CoSiN₂ (space group Pna2₁) | r2SCAN | density: 4.70 g/cm³ | energy above competing phases: 44 meV/atom | cohesive energy: 5.45 eV/atom
Sr₂RaTeO₆ (space group R3m) | an optimally tuned hybrid with spin-orbit coupling | theoretical band gap: 5.8 eV
KCsIBr (space group Pmma) | PBE | density: 2.66 g/cm³ | cohesive energy: 2.67 eV/atom
SnK₂Br₆ (space group P-4) | r2SCAN+rVV10 | theoretical least direct gap: 1.54 eV